Calculated properties

Task: estimate the HSE06 hybrid DFT result for the (110) surface of CoCuAl2 (Fm-3m) (10.2 Å film).
Answer: workfunction 4.79 eV

Task: estimate the r2SCAN meta-GGA result for Sc substituting for Zr in ZrIr2Pd (P4/mmm, no. 123) (1 in 8).
Answer: unit-cell edge length a 3.986 angstrom, c-axis lattice parameter 3.915 angstrom, average of the 12 shortest interatomic distances from the doping site 2.797 angstrom and atomic volume change ΔΩ/Ω0 -0.349 %

Q: What does GGA-PBEsol give for RuCo4Ni3 (Pmm2, no. 25)?
A: The calculated bandgap energy is 0.00 eV.

Task: estimate the r²SCAN+D3(BJ)-ATM result for a neutral vacancy on the Ag sublattice (5-fold site) in Sr2Ag3AlSn4 (P-4m2, no. 115) (30-atom cell, from the pure elements).
Answer: energy of formation 0.50 eV